r2SCAN+rVV10 predicts that CaGeP2S6 in P21 has a decomposition energy (negative if stable) of 24 meV/atom.

r2SCAN meta-GGA predicts that Ca2CuH6 in I4/mmm has a decomposition energy (negative if stable) of 18 meV/atom and a density of states at the Fermi energy of 0.10 per eV per atom.

r2SCAN meta-GGA gives LiBaCl3 in Imma a decomposition energy (negative if stable) of 34 meV/atom.

r2SCAN+rVV10 gives Rb2CuRhBr6 in I4/m a decomposition energy (negative if stable) of 28 meV/atom.

r2SCAN+rVV10 gives TiWS5 in Pmn21 a decomposition energy (negative if stable) of 31 meV/atom.

r2SCAN+rVV10 gives LiInGeTe4 in I-4 a decomposition energy (negative if stable) of 29 meV/atom.

r2SCAN meta-GGA predicts that Na2Ca(CO3)2 in P1 has a decomposition energy (negative if stable) of 25 meV/atom.

r2SCAN+rVV10 predicts that PbNb2CCl2 in P-3m1 has a decomposition energy (negative if stable) of 44 meV/atom and a density of states at the Fermi energy of 0.46 per eV per atom.

r2SCAN meta-GGA gives CaPt2ZnH in P4/mmm a decomposition energy (negative if stable) of 110 meV/atom and a density of states at the Fermi energy of 0.24 per eV per atom.

r2SCAN meta-GGA predicts that cubic Na3Sb in Fm-3m has a decomposition energy (negative if stable) of 23 meV/atom.

r2SCAN meta-GGA gives monoclinic trizinc diborate a decomposition energy (negative if stable) of 28 meV/atom.

r2SCAN meta-GGA predicts that CsLuF4 in Cmcm has a decomposition energy (negative if stable) of 18 meV/atom.

r2SCAN+rVV10 gives ScC2O3 in P-1 a decomposition energy (negative if stable) of 270 meV/atom.

r2SCAN meta-GGA predicts that CsCaTaO4 in R-3 has a decomposition energy (negative if stable) of 29 meV/atom.

r2SCAN meta-GGA gives Na6BiTeF in Cmcm a decomposition energy (negative if stable) of 41 meV/atom.

r2SCAN+rVV10 predicts that BaPb2S3 in C2/m has a decomposition energy (negative if stable) of 16 meV/atom.